DFT results

[DFT (r2SCAN)] W atom occupying an Mo site in amorphous MoN, averaged over sites (remark: not checked against measurements; a learned potential made the glass; sites were chosen for an easy hop of the host's atom): impurity–vacancy binding energy with a neighboring V_Mo (positive values mean attraction) = 0.09 eV, Em (hop into adjacent Mo vacancy) = 1.44 eV, vacancy-assisted diffusion activation energy measured from the Mo self-diffusion value (difference of migration barriers, less the binding to the vacancy) = 0.06 eV
[DFT (r2SCAN)] InGaZnO4 in a low-density amorphous state at 4.75 g/cm³, In atom (bonded to 4 O; to 5 O without the defect; 2.65 Å from the defect) at an O vacancy holding one H (charge +1; as H on metal; the missing O was bonded to 2 In, 1 Ga and 1 Zn; nearest metals Zn at 2.1 Å, Ga at 2.2 Å, In at 2.6 Å, In at 2.7 Å and Ga at 3.3 Å) (remark: not checked against measurements; a learned potential made the glass; without the cell's charged background, about 0.2 eV higher per unit of positive charge; with the core hole its sign may differ): In 1s binding energy shift without final-state effects, relative to the In average in the defect-free film = 0.55 eV, ΔEB(In 1s, initial state) with respect to the same site in the defect-free cell = 0.57 eV
[DFT (r2SCAN)] O vacancy near the interface of HfO2/SiO2 on the (110) surface of Si, amorphous HfO2 side of the first SiO2/HfO2 boundary, interface 2, depth 2.9 Å, site coordinated to 4 Hf (remark: one site in one model; one charge is only metastable; the glass itself may hold the carrier; the defect moves or rebonds away from this site; a nearby site is lower; a lower state of another sort isn't counted; a lower structure may be missing; the same calculation in HSE06 missed its lab check): energy of the +2/0 charge transition level above the valence-band maximum of silicon = 1.73 eV
[DD-RSH-CAM] tetragonal TiPbO3, Hf substituting for Pb: FWHM at 300 K of the luminescence from hole capture by a centre of charge +1 = 0.72 eV
[rev-vdW-DF2] bare (001) surface of the monoclinic polymorph of HfO2, ordered monolayer of the carboxylic acid C13H26O2 (R-COOH → RCOO* + H*, R = dodecyl, H* on a surface anion), 2.53 × 10¹⁴ molecules/cm², 2 per cell (remark: this kind of calculation missed its lab check; such tilts were far too large; includes a rearrangement of the surface): average inclination of the tails to the substrate normal = 62 degrees
[ωB97M-V/SMD//B3LYP-D4] the first transition state in the aqueous cleavage of the B-O bond of [B(OH)F2-OSiH3]⁻ (a cluster model of borosilicate glass) by OH⁻, 3 further explicit waters, etchant at 1 mol/L, dissociative path; at this point: B-O breaks (remark: continuum solvation is poor at so high a charge): Wiberg bond index of the B–O bond to the leaving group = 0.15, intrinsic atomic orbital partial charge on the central boron atom = 0.98 e, leaving-oxygen IAO charge = -1.03 e
[DFT (r2SCAN)] S substituting for Si at the (131) twin boundary in C54 TiSi2, substituting on the most compressed Si site, one solute atom per 0.73 nm², with a the shortest axis and c the longest (remark: not checked against measurements): bulk-to-segregation-site energy difference for the solute, substitutional in bulk TiSi2 as reference (negative = exothermic segregation) = 0.09 eV
[transition-state theory on r2SCAN+rVV10 with RPBE's prefactor] a single Mo adatom at a close-packed step of fcc Co(100) (remark: this method missed its lab check on barriers; the adatom is metastable, as it's lower once it enters or rearranges the surface): jump rate per path parallel to the step at its foot, 25 °C = 7.5e+06 s⁻¹, jump rate per path parallel to the step at its foot, 100 °C = 9.9e+07 s⁻¹, jump rate per path parallel to the step at its foot, 250 °C = 1.9e+09 s⁻¹, jump rate per path parallel to the step at its foot, 400 °C = 9.6e+09 s⁻¹
[PBE0-D3(BJ)//ωB97X-D3(BJ)] gas-phase dissociative electron attachment e⁻ + InF3(PMe3) → InF3⁻ + PMe3 (remark: not checked against measurements): thermodynamic threshold (T = 0 K) = -0.79 eV
[LC-ωPBE] Si dangling bond with three Si back-bonds near the SiO2/Si0.75Ge0.25(001) interface, the Si0.75Ge0.25 strained to Si, 0.8 Å into the Si0.75Ge0.25 from interface 2, total charge 0, reaction: Si• + H2O → Si-OH + H (remark: one path at one site in one model; the bonds that change differ from those named; the released atom ends up bonded, not free; not checked against measurements): reverse barrier = 1.04 eV
[optB88-vdW//rev-vdW-DF2] SiFN(CH3)2* → SiN(CH3)2* + F* on the Si-terminated TaSi2(10-12) surface (remark: the same calculation in rev-vdW-DF2 missed its lab check): ETS − EIS, with the adsorbed reactant as initial state = 0.95 eV
[rev-vdW-DF2] the reaction BH3* → BH2* + H* on W(110) (remark: not checked against measurements): ΔE_rxn (species adsorbed separately) = -0.22 eV
[ωB97X-D3(BJ)] gaseous Al(NH2), name: amidoaluminium: Al Hirshfeld charge = 0.21 e, net charge on the amido ligand from Hirshfeld population analysis = -0.21 e
[ωB97M-V/C-PCM//B3LYP-D4] aqueous Si–O hydrolysis (cluster: SiF3-OSiH3, model for: SiO2, reagent: H2O, assisting species: NH3), 3 extra explicit H2O, [etchant] = 1 M, associative pathway (remark: this method missed its lab check; no saddle was found, so a constrained structure stands in for it; in ωB97M-V/SMD it lies below a neighboring minimum, so is no barrier from that side): relative Gibbs energy of TS1 (Si-O formation, 25 °C, separated reactants taken as zero) = 33.4 kJ mol⁻¹
[r2SCAN+rVV10] Er-doped polar orthorhombic Hf0.5Zr0.5O2 (Pca2₁) with Er on 6.25% of cation sites and charge-compensating vacancies on 1.56% of O sites, (111) thin film under -2% epitaxial strain, equal biaxial, one Hf15Zr15Er2O63 SQS supercell, single-domain, Cartesian 1 along the longest lattice vector of the polar cell, 3 along +P with fluorite as the zero of polarization (remark: not checked against measurements): effective piezoelectric coefficient d33,f of a clamped film along the film normal = -3.33 pm/V
[PBEsol on r2SCAN+rVV10 geometries] a free-standing (112) film of 8 cation layers cut from tetragonal (P42/nmc) ZrO2, indexed on a 3.6 × 3.6 × 5.2 Å cell, with 5 H2O taken up on each face per 37 Å² cell (remark: the same calculation in r2SCAN+rVV10 missed its lab check; it may have no barrier to the lower form; only metastable): specific surface energy (mean of both faces, relative to the crystal and free H2O at 0 K) = -0.83 J m-2, integral adsorption energy per H2O, starting from the uncovered film (negative for exothermic uptake) = -1.116 eV
[ωB97X-D3(BJ)] gaseous Hf(OtBu)4⁺, doublet, cation of: tetrakis(tert-butoxo)hafnium: ZPE = 13.703 eV
[r2SCAN+rVV10] single Ti atom adsorbed on Cu(100): adatom–Cu bond length (shortest) at the most stable site = 2.51 Å, adsorption height at the most stable site, measured from the clean surface's topmost atom = 1.76 Å, q_Bader at the most stable adsorption site = 0.95 e, abs(μ_spin) on the adatom (Hirshfeld, lowest site) = 1.87 Bohr magnetons
[ωB97M-V//PBE0-D3(BJ)] gas-phase reaction V(NEtMe)4 → V(NHMe)(NEtMe)3 + C2H4 (remark: not checked against measurements): reaction enthalpy at 298 K = 85.3 kJ mol⁻¹, reaction Gibbs free energy at 298 K and 1 bar = 34 kJ mol⁻¹, reaction Gibbs free energy at 500 K and 1 bar = -2 kJ mol⁻¹, reaction Gibbs free energy at 700 K and 1 bar = -38 kJ mol⁻¹
[transition-state theory on rev-vdW-DF2//r2SCAN+rVV10 (no better than guessing on published processes)] amorphous MoO3 surface (4.1 OH nm⁻²) representing the native oxide on Mo relative to the amorphous SiO2 surface (4.1 OH nm⁻²), initial uptake of bis(2,4-dimethylpentadienyl)ruthenium with no inhibitor, precursor pressure of 10 Pa (remark: this method missed its lab check on sticking probabilities; first steps on ideal surfaces, not a film's selectivity; one patch of a glass that a learned potential made; the slab has a lower form; this approach missed its lab check on selectivity; uptake on SiO2 is rough; uptake on oxidised Mo is rough): log₁₀ of the uptake-rate ratio of oxidized Mo to SiO2 at 150 °C = -0.9, log₁₀ of the uptake-rate ratio of oxidized Mo to SiO2 at 250 °C = -1.8, log₁₀ of the uptake-rate ratio of oxidized Mo to SiO2 at 350 °C = -2.1
[HSE06 on r2SCAN+rVV10 geometries] antipolar orthorhombic (Pbca) ZrO2 doped with 6.25 cat.% Ce, in-plane cell vectors of the polar phase's (111) plane scaled by +3% biaxial strain, own orientation of lowest energy, one special quasi-random Zr30Ce2O64 cell (remark: not checked against measurements): HOMO energy relative to the polar Pca2_1 film, anion-aligned = -0.02 eV, CBM relative to the polar Pca21 film's CBM, anion-aligned = -0.12 eV
[r2SCAN + spin-orbit coupling + Boltzmann transport with a constant mean free path] LaCuAl3 [I4mm], r2SCAN structure (remark: the same calculation in r2SCAN missed its lab check): 295 K Hall concentration (unsigned, from the mean Hall coefficient) = 1.48 ×10²² cm⁻³, ratio of Hall mobility to mean free path (in nm) at 295 K = 2.09 cm² V⁻¹ s⁻¹
[optB88-vdW//rev-vdW-DF2] dissociation of adsorbed SiClI3 into adsorbed SiClI2 and an adsorbed I atom on Ni-terminated δ-Ni2Si(100) (axes b < a < c) (remark: not checked against measurements; a bond is so stretched that an adsorbate may be little more than its pieces): ΔE_rxn (species adsorbed separately) = -2.06 eV
[transition-state theory on r2SCAN+rVV10 (no better than guessing on published processes)] bare Cu(111) versus methylated amorphous SiO2 (a model of SiOCH), with 2.8 Si-CH3 and 1.4 OH per nm², initial uptake of TaCl5 after the inhibitor aniline (100 Pa; a layer with a one-molecule gap in each cell wherever it stays), precursor pressure of 10 Pa (remark: this method missed its lab check on sticking probabilities; first steps on ideal surfaces, not a film's selectivity; one patch of a glass that a learned potential made; the limits are for a further step that takes 1 s or no time; the slab may have a lower form; this approach missed its lab check on selectivity; uptake on SiOCH is rough): lower bound on log10 of the ratio of uptake rates, Cu(111) to SiOCH, at 250 °C = -28.2, lower bound on log10 of the ratio of uptake rates, Cu(111) to SiOCH, at 400 °C = -0.2, lower bound on log10 of the ratio of uptake rates, Cu(111) to SiOCH, at 550 °C = -2.3, upper bound on log10 of the uptake-rate ratio, Cu(111) to SiOCH, at 250 °C = -16.4, upper bound on log10 of the uptake-rate ratio, Cu(111) to SiOCH, at 400 °C = 2.0, upper bound on log10 of the uptake-rate ratio, Cu(111) to SiOCH, at 550 °C = 2.5